Simulation summary

amorphous SiO2 with 4.1 OH per nm², reaction [C4H9O3P]H* + MoF6 → [C4H9O3P]MoF5* + HF at a full inhibitor layer of butylphosphonic acid (bound by BuPO3H2 + OH* → PC4H10O3* + H2O; 3.4 per nm²), 1.45 nm² cell, gas at 10 Pa | transition-state theory on optB88-vdW//r2SCAN+rVV10 (remark: not checked against measurements; from a constrained structure, not a true saddle; one patch of a glass that a learned potential made; the products lie above the transition state; the slab has a lower form; the top may be a constrained point on the way into the layer; with estimated vibrations) | log10(net TOF / s⁻¹) at 250 °C, without competing reactions: -0.7 | log10(net TOF / s⁻¹) at 400 °C, without competing reactions: -0.4 | log10(net TOF / s⁻¹) at 550 °C, without competing reactions: -0.1
ZnCl2 + SiHCl3 → Zn(SiCl3)Cl + HCl (silylation, gas phase) | CCSD(T)//ωB97X-D3(BJ) (remark: not checked against measurements; its basis overbinds saddles with such heavy atoms, so the barrier is probably too low) | enthalpy barrier at 298 K with respect to the free reactants on the singlet potential energy surface: 189.4 kJ/mol
CHC/Mo(111), 1.2 nm² cell | RPBE//rev-vdW-DF2 (remark: lies above a mixture of thinner and denser layers in rev-vdW-DF2) | adsorbate formation energy averaged over the layer, 11.6 nm⁻², with chemical potentials set by CH4(g) and H2(g): 3.38 eV
gaseous Si(CH2SiMe3)(NMe2)3 | PBE0-D3(BJ) | dipole moment of the molecule, μ: 0.47 D | HOMO energy, E_HOMO: -5.71 eV | calculated H-L gap: 5.41 eV | vibrational zero-point energy: 1018.9 kJ/mol | S° at T = 298 K: 658 J/(mol K) | harmonic frequency of the mode with the highest IR intensity: 1019 cm-1